Calculated properties

| crystal | case | theory | remark | result |
|---|---|---|---|---|
| a-Si₃N₄ with 4.3 NH₂/nm² and 4.3 NH/nm² | reaction Mo(CO)6 → Mo(CO)5* + CO at a full inhibitor layer of acetic acid (bound by AcOH + NH2* → C2H3O2* + NH3; 4.3 per nm²), less one molecule per cell,, 1.16 nm² supercell, gas pressure 10 Pa | transition-state theory on r2SCAN+rVV10 | not checked against measurements; its edge-sharing tetrahedra may be unusually reactive; one patch of a glass that a learned potential made; the slab has a lower form; with estimated vibrations | base-10 logarithm of the per-site net rate in s⁻¹ at 150 °C, assuming no competing reactions -8.0; base-10 logarithm of the per-site net rate in s⁻¹ at 250 °C, assuming no competing reactions -6.5; base-10 logarithm of the per-site net rate in s⁻¹ at 350 °C, assuming no competing reactions -5.5 |
| bare Ru(0001) | reaction Hf(OtBu)4 → Hf(OtBu)3* + OtBu* (Hf(OtBu)4 = tetrakis(tert-butoxo)hafnium) at a full inhibitor layer of butanethiol (bound by BuSH → C4H9S* + ½ H2; 5.7 per nm²), 1.57 nm² cell, gas at 10 Pa | transition-state theory on r2SCAN+rVV10 | not checked against measurements; a surface atom is drawn up, over an unknown barrier; from a constrained structure, not a true saddle; the final products' energy is unknown; with estimated vibrations | base-10 logarithm of the per-site net rate in s⁻¹ at 150 °C, assuming no competing reactions -108.2; base-10 logarithm of the per-site net rate in s⁻¹ at 250 °C, assuming no competing reactions -88.6; base-10 logarithm of the per-site net rate in s⁻¹ at 350 °C, assuming no competing reactions -75.2 |
| amorphous SiO2 with 4.1 OH per nm² | reaction O-[C6H15Si]* + Ru(EtCp)2 → O-Ru(EtCp)* + [C6H15Si]EtCp (Ru(EtCp)2 = bis(ethylcyclopentadienyl)ruthenium) at a full inhibitor layer of butyl(dimethylamino)dimethylsilane (bound by SiMe2(nBu)(NMe2) + H* → SiC6H15* + C2H7N; 2.1 per nm²), 1.45 nm² cell, gas at 10 Pa | transition-state theory on optB88-vdW//r2SCAN+rVV10 | not checked against measurements; from a constrained structure, not a true saddle; one patch of a glass that a learned potential made; the final products' energy is unknown; the slab has a lower form; with estimated vibrations | base-10 logarithm of the per-site net rate in s⁻¹ at 150 °C, assuming no competing reactions -43.0; base-10 logarithm of the per-site net rate in s⁻¹ at 250 °C, assuming no competing reactions -35.4; base-10 logarithm of the per-site net rate in s⁻¹ at 350 °C, assuming no competing reactions -30.2 |
| clean W(110) | reaction C2H5O* → C2H4O + H* at a full inhibitor layer of ethanol (bound by EtOH → C2H5O* + ½ H2; 6.7 per nm²), cell footprint 1.48 nm² | transition-state theory on optB88-vdW//r2SCAN+rVV10 | r2SCAN+rVV10 missed its lab check on layers' densities and losses; the loss may only thin the layer; with estimated vibrations | base-10 logarithm of the per-site net rate in s⁻¹ at 150 °C, assuming no competing reactions 1.4; base-10 logarithm of the per-site net rate in s⁻¹ at 250 °C, assuming no competing reactions 4.3; base-10 logarithm of the per-site net rate in s⁻¹ at 350 °C, assuming no competing reactions 6.2; base-10 logarithm of the per-site net rate in s⁻¹ at 450 °C, assuming no competing reactions 7.5 |
| amorphous HfO₂ surface bearing 6.7 OH groups per nm² | reaction O-H* + Ru(EtCp)2 → O-Ru(EtCp)* + EtCpH (Ru(EtCp)2 = bis(ethylcyclopentadienyl)ruthenium) at a full inhibitor layer of butanethiol (bound by BuSH + OH* → C4H9S* + H2O; 3.3 per nm²), less one molecule per cell,, 1.19 nm² supercell, gas pressure 10 Pa | transition-state theory on ωB97M-V//r2SCAN+rVV10 | not checked against measurements; a lower path may exist; one patch of a glass that a learned potential made; the product can fall back, so it assumes a further step that takes 1 s; with estimated vibrations | base-10 logarithm of the per-site net rate in s⁻¹ at 150 °C, assuming no competing reactions -19.9; base-10 logarithm of the per-site net rate in s⁻¹ at 250 °C, assuming no competing reactions -15.7; base-10 logarithm of the per-site net rate in s⁻¹ at 350 °C, assuming no competing reactions -13.3 |
| bare TiN(100) | reaction RuO4 → RuO3* + O* at a full inhibitor layer of HCOOH (bound by HCOOH → CHO2* + ½ H2; 5.6 per nm²), 1.78 nm² cell, gas at 10 Pa | transition-state theory on r2SCAN+rVV10 | not checked against measurements; a product has no bond to the surface, and might desorb; its electronic state is in doubt; the adsorbed precursor is ionized, so this holds only at about one per cell; the product can fall back, so it assumes a further step that takes 1 s; with estimated vibrations | base-10 logarithm of the per-site net rate in s⁻¹ at 150 °C, assuming no competing reactions -10.2; base-10 logarithm of the per-site net rate in s⁻¹ at 250 °C, assuming no competing reactions -10.7; base-10 logarithm of the per-site net rate in s⁻¹ at 350 °C, assuming no competing reactions -11.0 |
| amorphous Al₂O₃ surface bearing 7.2 OH groups per nm² | reaction [C2H5O]* + Ru(tmm)(CO)3 → [C2H5O]Ru(tmm)(CO)2* + CO (Ru(tmm)(CO)3 = tricarbonyl(trimethylenemethane)ruthenium) at a full inhibitor layer of ethanol (bound by EtOH + OH* → C2H5O* + H2O; 5.4 per nm²), less one molecule per cell,, 1.11 nm² supercell, gas pressure 10 Pa | transition-state theory on optB88-vdW//r2SCAN+rVV10 | not checked against measurements; a spectator ligand has slipped on or left its metal; from a constrained structure, not a true saddle; one patch of a glass that a learned potential made; the separated products may be too high; the slab has a lower form; the true top may be higher; with estimated vibrations | base-10 logarithm of the per-site net rate in s⁻¹ at 150 °C, assuming no competing reactions -17.1; base-10 logarithm of the per-site net rate in s⁻¹ at 250 °C, assuming no competing reactions -14.1; base-10 logarithm of the per-site net rate in s⁻¹ at 350 °C, assuming no competing reactions -12.1 |
| bare Mo(110) | reaction [C4H9S]* + TaCl5 → Cl* + [C4H9S]TaCl4* at a full inhibitor layer of butanethiol (bound by BuSH → C4H9S* + ½ H2; 5.9 per nm²), less one molecule per cell,, 1.54 nm² cell, gas at 10 Pa | transition-state theory on r2SCAN+rVV10 | not checked against measurements; from a constrained structure, not a true saddle; other bonds change too; the adsorbed precursor is ionized, so this holds only at about one per cell; the separated products may be too high; the top may be a constrained point on the way into the layer; with estimated vibrations | base-10 logarithm of the per-site net rate in s⁻¹ at 250 °C, assuming no competing reactions -5.4; base-10 logarithm of the per-site net rate in s⁻¹ at 400 °C, assuming no competing reactions -4.3; base-10 logarithm of the per-site net rate in s⁻¹ at 550 °C, assuming no competing reactions -3.5 |
| clean Cu(111) | reaction HfCl4 → HfCl3* + Cl* at a full inhibitor layer of pyrrole (bound by pyrrole → C4H4N* + ½ H2; 4.0 per nm²), less one molecule per cell,, 1.48 nm² supercell, gas pressure 10 Pa | transition-state theory on rev-vdW-DF2//r2SCAN+rVV10 | not checked against measurements; an unconfirmed saddle; the inhibitors move aside, over an unknown barrier; the product can fall back, so it assumes a further step that takes 1 s; with estimated vibrations | base-10 logarithm of the per-site net rate in s⁻¹ at 150 °C, assuming no competing reactions -4.6; base-10 logarithm of the per-site net rate in s⁻¹ at 250 °C, assuming no competing reactions -3.6; base-10 logarithm of the per-site net rate in s⁻¹ at 350 °C, assuming no competing reactions -3.0 |
| OH-terminated a-WO₃ (4.1 OH/nm²) as a model for tungsten native oxide | reaction O-H* + hexyne → O-(hexyne·H)* (hexyne = 3-hexyne), 1.46 nm² supercell, gas pressure 10 Pa | transition-state theory on optB88-vdW//r2SCAN+rVV10 | r2SCAN+rVV10 missed its lab check on sticking probabilities; one patch of a glass that a learned potential made; the product can fall back, so it assumes a further step that takes 1 s | base-10 logarithm of the per-site net rate in s⁻¹ at 150 °C, assuming no competing reactions 0.1; base-10 logarithm of the per-site net rate in s⁻¹ at 250 °C, assuming no competing reactions -0.1; base-10 logarithm of the per-site net rate in s⁻¹ at 350 °C, assuming no competing reactions -0.7; base-10 logarithm of the per-site net rate in s⁻¹ at 450 °C, assuming no competing reactions -2.5 |